{"formula": "4H-SiC", "sg": "P63mc", "case": "P on C's site next to a vacancy of Si, in its lowest form at each charge", "xc": "HSE06", "remark": "not checked against measurements", "relaxation volume for q = -3, EF at the VBM [Å^3]": 9.7, "relaxation volume ΔV_rel of the -3 charge state, Fermi energy at the conduction band edge [Å^3]": 8.6, "strain derivative of the defect formation energy, dE_f/dε, for biaxial tension in the (001) plane, q = -3, EF at the VBM [meV/%]": -269, "rate of change of formation energy with axial tensile strain, stress applied along [100] only, charge -3, electron chemical potential at the valence band maximum [meV/%]": -106}
{"formula": "gaseous YCp2(SH)", "xc": "PBE0-D3(BJ)", "shortest Y-C bond in the coordination sphere of the central atom [Å]": 2.604, "longest Y-C bond length, centre to ligand [Å]": 2.623, "r(Y-S) between the central atom and the ligand [Å]": 2.593, "q_IAO of the central Y [e]": 1.19, "net atomic charge of the central yttrium atom by Bader partitioning [e]": 1.95}
{"formula": "α-cristobalite SiO2 (101) with a trimethylsiloxy grafting density of 2.4 nm⁻² and a surface OH density of 2.4 nm⁻²", "case": "Xe atom (no bond to the surface) of reacted XeF2 (split into Xe (with no bond to the surface), F (on Si) and CH3F (with CH3 from the slab, with no bond to the surface)), coverage 0.61 per nm²", "xc": "r2SCAN ΔSCF on r2SCAN+rVV10 geometries", "remark": "its lab check passed, but had no case like this; one of several forms of this termination; other products may be lower", "Xe 3d5/2 core ionization energy (relative to the vacuum level of the surface with no adsorbate, calibrated using one experimental peak) [eV]": 675.20}
{"formula": "reaction dmap* → CH3N(CH3)CH2C(CH3)O* + H* on Ni/Si-terminated NiSi(111)", "case": "dmap: 1-dimethylamino-2-propoxide", "xc": "r2SCAN+rVV10//rev-vdW-DF2", "remark": "not checked against measurements", "ΔE_rxn (species adsorbed separately) [eV]": -0.51}
{"formula": "(0001) face of beta-Si3N4 carrying 6.0 NH2 sites and 6.0 NH sites per nm²", "case": "band of the C-H stretch of CH2 bonded to C and N (the higher in wavenumber of 2 such; 2 modes per cell) at the reacting site after the step N-H* + Hf(NEtMe)4 → N-Hf(NEtMe)3* + HNEtMe, 1.5 nm² cell", "xc": "r2SCAN+rVV10", "remark": "such values missed their lab check in r2SCAN+rVV10; the product may have lower forms", "intensity-weighted centroid of the harmonic frequencies [cm-1]": 3042, "ν_anh (Morse estimate) [cm-1]": 2908, "harmonic frequency with H replaced by D [cm-1]": 2241}
{"formula": "gaseous GeHF⁻", "case": "doublet, anion of: fluorogermylene", "xc": "ωB97X-D3(BJ)", "charge on the Ge atom from Hirshfeld population analysis (HPA) [e]": -0.43, "charge on the H atom from Hirshfeld population analysis (HPA) [e]": -0.19, "charge on the F atom from Hirshfeld population analysis (HPA) [e]": -0.38, "integrated spin density on the Ge atom (Hirshfeld partitioning)": 0.91, "integrated spin density on the H atom (Hirshfeld partitioning)": 0.04, "integrated spin density on the F atom (Hirshfeld partitioning)": 0.05}
{"formula": "amorphous Al2O3 with 7.2 OH per nm², carrying the product of O-H* + Mo(NMe2)4 → O-Mo(NMe2)3* + HNMe2", "case": "reaction Mo(NMe2)3* + H2 → MoH(NMe2)2* + HNMe2, 1.11 nm² cell, gas at 10 Pa", "xc": "transition-state theory on rev-vdW-DF2//r2SCAN+rVV10", "remark": "not checked against measurements; a spin crossing wasn't calculated; a structure isn't fully relaxed; one patch of a glass that a learned potential made; the path was followed in a higher electronic state; the precursor's own reaction is doubtful; the slab has a lower form", "log10 of the rate constant of the reverse reaction in s⁻¹ at 250 °C": 5.7, "base-10 logarithm of the reactive sticking coefficient, 250 °C": -8.6}
{"formula": "amorphous phase of In-Ga-Zn-O with 3:1:1 cation stoichiometry", "case": "O atom (bonded to 3 In; 2.97 Å from the defect) at an O vacancy (charge +2; the missing O was bonded to 2 In, 1 Ga and 1 Zn; nearest metals Zn at 2.1 Å, In at 2.5 Å, In at 2.5 Å, Ga at 2.7 Å and In at 3.5 Å)", "xc": "r2SCAN", "remark": "such values missed their lab check; a learned potential made the glass; includes a lasting rearrangement of the glass", "C_Q (e²qQ/h) of ¹⁷O [MHz]": 4.86, "quadrupolar asymmetry parameter ηQ": 0.43}
{"formula": "diffusion of the interstitial H along the coincidence interface of Al3Sc(111) with Ti-terminated TiN(111)", "case": "matched at 1:4 surface cells, rotated by 0°, TiN strained by -3.4% and -3.4%", "xc": "RPBE", "remark": "the same calculation in r2SCAN missed its lab check; an idealized interface", "energy change on moving the defect from bulk Al3Sc to the boundary (negative if energetically favourable) [eV]": -1.29}
{"formula": "bare Ta(110) slab", "case": "C atom (in C2H5S; bonded to 3 H and C) of reacted EtSH (split into C2H5S (on Ta) and H (on Ta)), coverage 0.81 per nm²", "xc": "r2SCAN+rVV10", "remark": "other products may be lower", "bond length d(C-H) [Å]": 1.09, "r(C-C) [Å]": 1.51, "vertical offset Δz from the highest non-H atom of the pre-adsorption surface [Å]": 4.0}
{"formula": "[Fe(C5H7O2)(H2O)4]²⁺ complex in water", "case": "octahedral, sextet, ligand bound by 2 carbonyl O; ligand, in any protonation state: acetylacetonate", "xc": "B3LYP-D4/C-PCM with no outer waters", "r(O–H) for the most positive H [Å]": 0.973, "zero-point vibrational energy [kJ mol⁻¹]": 552.6, "CN_Fe": 6}
{"formula": "gas-phase dissociative attachment (e + TeO(OH) → OH + TeO⁻)", "xc": "B2GP-PLYP-D3(BJ)//ωB97X-D3(BJ)", "remark": "not checked against measurements", "thermodynamic threshold energy at 0 K [eV]": 1.12}
{"formula": "the reaction CH3CH2CH3* → CH3CH2CH2* + H* on Al-terminated Al3Ta(110)", "xc": "harmonic transition-state theory on r2SCAN+rVV10//rev-vdW-DF2", "remark": "the same calculation in rev-vdW-DF2 missed its lab check on barriers", "decadic logarithm of the forward rate coefficient in s⁻¹ at 200 °C": -4.8, "decadic logarithm of the forward rate coefficient in s⁻¹ at 300 °C": -1.9, "decadic logarithm of the forward rate coefficient in s⁻¹ at 400 °C": 0.1, "log10(k_rev/s⁻¹) at 300 °C, per site at unit coverages": 3.7, "common logarithm of the reaction probability per molecule striking the surface from the gas at 300 °C": -14.6}
{"formula": "gas-phase dissociation SnCl2(PMe3)⁻ → SnCl(PMe3) + Cl⁻", "xc": "ωB97M-V//ωB97X-D3(BJ)", "remark": "not checked against measurements", "dissociation energy (T = 0 K) [eV]": 1.23}
{"formula": "TS2 structure on the In–As cleavage pathway of In(OH)2(H2O)-AsH2 (a molecular model of InAs) reacting with H2SO4 in water", "case": "3 further explicit waters, etchant at 1 mol/L, its parts already together, a path on which the metal first binds the new group; at this point: 2 H transfers", "xc": "B3LYP-D4/C-PCM", "internuclear distance of the scissile In–As bond to the leaving group [Å]": 2.581, "imaginary-mode frequency νi (magnitude) [cm-1]": 1014}
{"formula": "YAlO3 crystallized in a perovskite lattice", "case": "stress-free, space group Pnma, pseudocubic axes a ≤ b ≤ c", "xc": "PBEsol", "unit-cell dimension a [Å]": 3.683, "b-axis length [Å]": 3.711, "cell parameter along the c axis [Å]": 3.711, "formula-unit volume [Å^3]": 50.68}
{"formula": "C at the Σ13 (510)[001] STGB in bcc Mo", "case": "one solute atom per 0.76 nm²", "xc": "r2SCAN", "remark": "not checked against measurements", "free surface segregation energy of an interstitial solute relative to bulk Mo, solute left in place on cleaving (< 0 when bound) [eV]": -2.77}
{"formula": "amorphous InGaZnO4 (cooled at 270 K/ps)", "case": "Ga atom (bonded to 4 O; 3.96 Å from the defect) at an O vacancy (charge 0; the missing O was bonded to 2 In, 1 Ga and 1 Zn; nearest metals Ga at 1.5 Å, Zn at 2.2 Å, In at 2.3 Å, In at 2.8 Å and Ga at 3.3 Å)", "xc": "LAK on r2SCAN geometries", "remark": "such values missed their lab check; a learned potential made the glass; the sign means little, as η is near 1", "⁷¹Ga quadrupole coupling constant (C_Q) [MHz]": 11.8}
{"formula": "EI fragmentation of gaseous Hf(NH2) to Hf⁺ (Hf(NH2) + e⁻ → Hf⁺ + NH2 + 2e⁻)", "xc": "r2SCAN-D4//ωB97X-D3(BJ)", "remark": "not checked against measurements; an atom's spin-orbit lowering may be too small", "thermodynamic threshold energy at 0 K [eV]": 10.89}
{"formula": "reactant complex (RC) of the protolysis WO2Cl2(g) + HCOOH(g) → WO2(HCOO)Cl(g) + HCl(g)", "case": "singlet", "xc": "ωB97X-D3(BJ)", "r(H–Cl) for the bond made in the reaction [Å]": 4.00, "MBO of the H–Cl bond that forms in the reaction": 0.00}
{"formula": "amorphous In-Ga-Zn oxide (In:Ga:Zn = 1:3:6)", "case": "Zn atom (bonded to 4 O; 2.63 Å from the defect) at interstitial H (charge -1; as H on metal; nearest metals Ga at 1.6 Å, Ga at 2.3 Å, Zn at 2.6 Å, Zn at 3.1 Å and Zn at 3.3 Å)", "xc": "r2SCAN", "remark": "such values missed their lab check; a learned potential made the glass; usually not the lowest form at this charge", "⁶⁷Zn NMR quadrupolar coupling parameter C_Q [MHz]": -17.3, "quadrupolar asymmetry parameter ηQ": 0.89}
{"formula": "gaseous GaMe2(PH3)", "case": "name: dimethyl(phosphine)gallium", "xc": "ωB97M-V//ωB97X-D3(BJ)", "Ga 4p component of the MO hosting the attached electron after geometry relaxation of the anion [%]": 35, "Ga 4s component of the MO hosting the attached electron after geometry relaxation of the anion [%]": 28, "C 2p component of the MO hosting the attached electron after geometry relaxation of the anion [%]": 16, "H 1s component of the MO hosting the attached electron after geometry relaxation of the anion [%]": 8, "excess-electron MO fraction outside the free atoms' occupied AO shells (optimized anion) [%]": 6, "root-mean-square radius of the excess electron's orbital at the optimized anion geometry [Å]": 2.3}
{"formula": "initially bare CoSi2(111), ending in a Si-Co-Si trilayer, after adsorbing 0.9 F per nm²", "case": "1.10 nm² cell", "xc": "RPBE//r2SCAN+rVV10", "E_vac − EF [eV]": 5.19, "work function change relative to the unmodified surface [eV]": 0.14}
{"formula": "RuSi", "sg": "Pm-3m, cubic", "case": "antisite mixing between the sublattices, long-range order parameter 0.51, where 1 is ordered and 0 random, atoms at rest, averaged over directions", "xc": "PBEsol + Kubo-Greenwood", "remark": "not checked against measurements; the true value may be far higher, owing to localization; the lattice partly rebuilt itself on relaxing; a cell changed shape, which a film might not allow", "residual (zero-temperature) resistivity [μΩ cm]": 316}
{"formula": "two-atom system of uncharged Ge and Br in free space", "case": "lowest electronic state found, head-on collision, by centre-of-mass energy", "xc": "scalar-relativistic PBE0", "remark": "not checked against measurements", "r_min at 1 eV [Å]": 1.755, "r_min at 3 eV [Å]": 1.685, "r_min at 10 eV [Å]": 1.535, "r_min at 30 eV [Å]": 1.326, "r_min at 100 eV [Å]": 1.051, "r_min at 300 eV [Å]": 0.816}
{"formula": "the gas-phase dissociation B(OMe)3⁺ → B(OMe)2 + OCH3⁺ (rearranged)", "xc": "ωB97M-V//ωB97X-D3(BJ)", "remark": "not checked against measurements", "dissociation energy (T = 0 K) [eV]": 2.95}
{"formula": "gaseous HfOI", "case": "name: iodooxohafnium", "xc": "ωB97M-V without VV10//ωB97X-D3(BJ)", "molecular dipole moment [D]": 4.16}
{"formula": "two-atom system of uncharged Rb and Pt in free space", "case": "lowest electronic state found, head-on collision, by centre-of-mass energy", "xc": "scalar-relativistic LDA", "remark": "not checked against measurements; lacks spin-orbit coupling, which matters here", "r_min at 1 eV [Å]": 1.846, "r_min at 3 eV [Å]": 1.770, "r_min at 10 eV [Å]": 1.620, "r_min at 30 eV [Å]": 1.425, "r_min at 100 eV [Å]": 1.176}
{"formula": "the gas-phase ligand exchange Ir(acac)(CO)2 + AlI3 → IrI(CO)2 + Al(acac)I2", "case": "acac: acetylacetonate", "xc": "ωB97M-V//ωB97X-D3(BJ)", "remark": "not checked against measurements; one step's saddle wasn't found in DFT", "singlet TS enthalpy at 298 K with respect to the isolated reactants (step 1 of 2) [kJ mol⁻¹]": -94.4}
{"formula": "fourth transition state in the aqueous cleavage of the Si-N bond of Si(NH2)3-NHSi(OH)3 (a cluster model of silicon nitride) by F⁻", "case": "3 further explicit waters, etchant at 1 mol/L, associative path; at this point: H transfer", "xc": "ωB97M-V/SMD//B3LYP-D4", "Si-N Wiberg bond order (bond to the leaving group)": 0.41, "intrinsic atomic orbital partial charge on the central silicon atom [e]": 1.78, "intrinsic atomic orbital (IAO) charge of the departing nitrogen [e]": -0.97}
{"formula": "an O vacancy in amorphous In-Ga-Zn oxide (In:Ga:Zn = 3:2:1)", "case": "mean over samples, Fermi level at the conduction band minimum, against ½O2", "xc": "DD-PBE0", "remark": "a learned potential made the glass; not checked against measurements", "sum of the lowest formation energy and the long-range migration barrier, charge +2 [eV]": 4.09}
{"formula": "Cu", "sg": "Fm-3m, cubic", "case": "complex formed by two interstitial oxygen atoms, 108-site supercell, 2.54 Å apart, sharing 2 host neighbours, each O beside 6 Cu", "xc": "PBEsol on rescaled r2SCAN geometries", "remark": "not checked against measurements", "E_bind (> 0 attractive, < 0 repulsive) [eV]": 0.316}